Formula, System, Functional, Remark, E_HOMO − E_vac (atom side) [eV], Energy of the lowest unoccupied state referenced to the atom-side vacuum level [eV]
single Zr atom on free-standing ML 1H-MoS2 with a pair of nearest-neighbour vacant S columns, "where it lands, in a periodic sheet of 77 atoms", HSE06+rVV10 on r2SCAN+rVV10 geometries, -, -5.76, -4.51
single Al atom on free-standing ML 1H-WS2 with a pair of nearest-neighbour vacant S columns, "where it lands, in a periodic sheet of 77 atoms", HSE06+rVV10 on r2SCAN+rVV10 geometries, -, -5.89, -4.78
one Sr atom on free-standing pristine monolayer GaS, "where it lands, in a periodic sheet of 64 atoms", HSE06+rVV10 on r2SCAN+rVV10 geometries, -, -3.78, -2.24
"Zr adatom on free-standing 1L 1H-WS2 with a V_W + 3V_S defect complex of adjacent sites, cut from the upper face", "where it lands from above, in a periodic sheet of 77 atoms", HSE06+rVV10 on r2SCAN+rVV10 geometries, -, -6.05, -5.50
one Ni atom on free-standing 1L 1H-MoS2 with a 21.8°-misoriented 5-7 tilt boundary with Mo-Mo bonds, "where it lands, in a periodic sheet of 120 atoms", HSE06+rVV10 on r2SCAN+rVV10 geometries, "the cell has a second, opposite boundary", -5.79, -5.17
one Bi atom on free-standing pristine monolayer 1T-SnS2, "where it lands, in a periodic sheet of 48 atoms", HSE06+rVV10 on r2SCAN+rVV10 geometries, the spin state depends on the k-mesh, -5.30, -5.03
one Cd atom on suspended single-layer 1H-MoSe2 containing one Mo vacancy, "where it lands, in a periodic sheet of 80 atoms", r2SCAN+rVV10, -, -5.34, -5.05
single Mn adatom on a free-standing pristine 1T-HfSe2 monolayer, "where it lands, in a periodic sheet of 48 atoms", HSE06+rVV10 on r2SCAN+rVV10 geometries, -, -4.99, -4.58
"single Co atom on free-standing ML 1H-WSe2 with an in-plane Se divacancy, both vacancies in the top face at adjacent sites", "where it lands from above, in a periodic sheet of 79 atoms", HSE06+rVV10 on r2SCAN+rVV10 geometries, -, -5.38, -4.07
Sb single atom on a free-standing 1H-WSe2 monolayer with a single O-for-Se substitution in the top Se layer, "where it lands from above, in a periodic sheet of 81 atoms", r2SCAN+rVV10, -, -5.38, -3.74
Rh adatom on a free-standing 1T-HfS2 monolayer containing a single top-layer S vacancy, "where it lands from above, in a periodic sheet of 47 atoms", HSE06+rVV10 on r2SCAN+rVV10 geometries, -, -6.81, -5.79
single tin adatom on a suspended hexagonal SiO2 bilayer without defects, "where it lands, in a periodic sheet of 84 atoms", HSE06+rVV10 on r2SCAN+rVV10 geometries, -, -4.39, -2.83